Simulation summary

RhNi [I41/amd]; PBEsol; density of states within about 0.4 eV of the Fermi level: 1.624 states/eV per atom
O<sub>9</sub>Sr<sub>3</sub>TaTi<sub>2</sub> [P-3m1], neutral antisite Ta on the Sr sublattice (Ta<sub>Sr</sub>) (site 1 of 2), periodic cell with 45 atoms; r2SCAN+SOC; density of states within about 0.4 eV of the Fermi level: 0.223 states/eV per atom